We ran HSE06 hybrid DFT on LaYO3 (Ibca) and found that its magnetic moment is 0.00 Bohr magnetons per atom.
When HfMnAl (Imma) is calculated with r2SCAN meta-GGA, the ρ_calc is 8.66 g/cm3, the decomposition energy (negative if stable) is 1 meV atom⁻¹, the cohesive energy per atom is 4.81 eV per atom and the electronic density of states at the Fermi level N(EF) is 0.72 per eV per atom.
We ran r2SCAN meta-GGA on CuCdVO4 (Cmcm) and found that its compression modulus is 116 GPa.
When a (310)-oriented surface of Ti4As3 (#220) is calculated with r2SCAN meta-GGA, the surface energy γ is 1.32 J/m^2.